Simulation summary

r2SCAN on HSE06 geometries run on alpha-Al2O3 (R-3c), Cu on Al's site, charge 0, spin 1, about C3 symmetry finished: total spin-up minus spin-down population of the Al atoms = 0.00 electrons, total spin-up minus spin-down population of the Cu atoms = 1.02 electrons, total spin-up minus spin-down population of the O atoms = 0.98 electrons
r2SCAN on HSE06 geometries run on aluminium nitride, P_N defect, q = +1, S = 1/2, approximately C_3v symmetry finished: total spin-up minus spin-down population of the Al atoms = 0.12 electrons, total spin-up minus spin-down population of the N atoms = 0.40 electrons, total spin-up minus spin-down population of the P atoms = 0.48 electrons
PBEsol on HSE06 geometries run on α-quartz silicon(IV) oxide (P3221), Al_Si–C_Si center, +1 charge state, S = 1, near-C1 symmetry finished: total spin-up minus spin-down population of the Al atoms = -0.01 electrons, total spin-up minus spin-down population of the C atoms = 0.00 electrons, total spin-up minus spin-down population of the O atoms = 2.03 electrons, total spin-up minus spin-down population of the Si atoms = -0.02 electrons
PBEsol on HSE06 geometries run on elemental silicon, Al_Si–Fe_i center, q = +1, S = 2, approx. Cs point group finished: total spin-up minus spin-down population of the Al atoms = 0.11 electrons, total spin-up minus spin-down population of the Fe atoms = 2.34 electrons, total spin-up minus spin-down population of the Si atoms = 1.55 electrons